Computed values

With r²SCAN+rVV10, we obtain for a random solid solution of InPAs (As content 11.1%) in F$\bar{4}$3m a formation energy per atom of -0.4 eV per atom. Calculations on a random solid solution of YGe$_{0.733}$Ga$_{0.267}$ in Cmcm with DFT (r2SCAN) yield a formation energy per atom of -0.9 eV per atom. With DFT (r2SCAN), we obtain for Ga$_7$BN$_8$ in Cm a formation energy per atom of -0.6 eV per atom. With DFT (r2SCAN), we obtain for Sn$_3$PdBa in I4mm a formation energy per atom of -0.7 eV per atom. With r²SCAN+rVV10, we obtain for a random solid solution of SnTe$_{0.5}$As$_{0.5}$ in Fm$\bar{3}$m a formation energy per atom of -0.1 eV per atom. With DFT (r2SCAN), we obtain for Cu2Ga2Se3S in C2 a formation energy per atom of -0.6 eV per atom. Calculations on HgSbAs in R3m with r²SCAN+rVV10 yield a formation energy per atom of 0.1 eV per atom. With DFT (r2SCAN), we obtain for La5Nb2O12 in C2/m a formation energy per atom of -3.5 eV per atom.